Compound; System; Method; Remark; Equilibrium defect charge at EF − EV = 0, referenced to the 4H-SiC valence band [e]; Stable charge state at the CBM of 4H-SiC [e]
interstitial H near the SiO2/4H-SiC interfaces on both polar faces; 1.6 Å into the amorphous SiO2 from interface 1, the Si face, (0001), of 4H-SiC against SiO2, bonded to 1 O at charge +1, bonded to 1 Si at charge -1; r2SCAN; "one site in one model; shallow levels aren't counted; its depth differs with its charge"; 1; -1